DFT results

| compound | symmetry | theory | resistivity temperature coefficient α at room temperature [% per K] | ρ(77 K) [uOhm cm] | resistivity of a 8 nm nanowire along the most favorable of the three axes at room temperature [uOhm cm] | current-weighted MFP at room temperature [nm] | τ_Drude (300 K) [fs] | κe (Wiedemann–Franz, 300 K) [W/mK] |
|---|---|---|---|---|---|---|---|---|
| Ba3Ge2N2 | P2_1/m | DFT (r2SCAN) | 0.39 | 10 | 30 | 9.1 | 20 | 11 |
| La2Ir2Cu | Immm | PBEsol + spin-orbit coupling | 0.34 | 11 | 51 | 3.5 | 7.0 | 15 |
| Nb2CS MAX phase | - | DFT (r2SCAN) | 0.38 | 6.8 | 44 | 2.9 | 4.3 | 16 |
| ε-hafnium dihydride | I4/mmm | DFT (r2SCAN) | 0.39 | 2.6 | 36 | 15 | 22 | 54 |
| NbNiAs2 | Pnma | DFT (r2SCAN) | 0.37 | 6.7 | 64 | 5.7 | 14 | 15 |
| Ca2Pt3Zn | R-3m | PBEsol + spin-orbit coupling | 0.35 | 3.4 | 29 | 13 | 22 | 41 |
| V2CP MAX phase | P6_3/mmc | DFT (r2SCAN) | 0.46 | 1.1 | 28 | 6.8 | 14 | 38 |
| La4Pd3Ag | Pmm2 | DFT (r2SCAN) | 0.34 | 8.1 | 36 | 4.0 | 7.7 | 20 |
| ScAl3 (scandium trialuminide) | P6_3/mmc | DFT (r2SCAN) | 0.41 | 0.90 | 27 | 21 | 24 | 67 |
| Mg2Rh4AlGe | P4/mmm | DFT (r2SCAN) | 0.38 | 0.49 | 27 | 58 | 60 | 190 |
| Ti4N3 | R-3m | DFT (r2SCAN) | 0.46 | 2.5 | 45 | 3.7 | 9.2 | 18 |
| Y2RhIrAl | Imm2 | DFT (r2SCAN) | 0.35 | 7.4 | 27 | 5.4 | 9.7 | 18 |
| V6C5 | P3_112 | DFT (PBEsol) | 0.49 | 2.5 | 69 | 4.4 | 18 | 13 |
| Er5Si3 | P6_3/mcm | DFT (r2SCAN) | 0.35 | 21 | 150 | 3.9 | 12 | 6.7 |
| ScRhIrSi2 | I-4m2 | PBEsol + spin-orbit coupling | 0.38 | 2.8 | 23 | 8.4 | 13 | 38 |
| ZrNiBi | F-43m | DFT (r2SCAN) | 0.35 | 10 | 61 | 2.6 | 5.3 | 14 |
| Sc5SiSe4 | I4/m | DFT (r2SCAN) | 0.37 | 3.6 | 31 | 6.0 | 11 | 26 |
| Sr2CuGa7 | P-4m2 | DFT (r2SCAN) | 0.35 | 6.5 | 40 | 5.8 | 6.7 | 23 |
| LaIrIn5 | P4/mmm | PBEsol + spin-orbit coupling | 0.35 | 3.2 | 28 | 12 | 15 | 45 |
| Lu2Cu2In | P4/mbm | DFT (r2SCAN) | 0.35 | 5.9 | 23 | 4.8 | 8.4 | 25 |
| monoclinic molybdenum dioxide | P2_1/c | DFT (r2SCAN) | 0.50 | 1.7 | 53 | 9.7 | 23 | 20 |
| SrIr2Ge2 | I4/mmm | PBEsol + spin-orbit coupling | 0.35 | 3.4 | 27 | 12 | 17 | 38 |
| ScRuSi | P-62m | DFT (r2SCAN) | 0.40 | 8.7 | 42 | 4.1 | 9.3 | 8.3 |
| Sr2Pb3 | P4/mbm | DFT (r2SCAN) | 0.34 | 15 | 81 | 3.7 | 5.0 | 12 |
| Ba4CaMg3 | Pmmm | DFT (r2SCAN) | 0.34 | 18 | 79 | 3.7 | 9.0 | 9.1 |
| BaPd5 | P6/mmm | DFT (r2SCAN) | 0.35 | 5.7 | 28 | 5.0 | 10 | 27 |
| CaCuIn2 | Cmcm | DFT (r2SCAN) | 0.35 | 2.9 | 31 | 14 | 16 | 50 |
| CaNiIn4 | Cmcm | DFT (r2SCAN) | 0.35 | 2.8 | 23 | 12 | 14 | 53 |
| V2GeC | P6_3/mmc | DFT (r2SCAN) | 0.45 | 2.4 | 43 | 4.6 | 9.6 | 25 |
| A15 V3Ir | Pm-3n | DFT (r2SCAN) | 0.40 | 1.5 | 32 | 8.4 | 18 | 44 |
| YAl2Ge2 | P-3m1 | DFT (r2SCAN) | 0.37 | 2.9 | 23 | 9.7 | 12 | 40 |
| YAg2 | I4/mmm | DFT (r2SCAN) | 0.35 | 2.2 | 27 | 16 | 21 | 66 |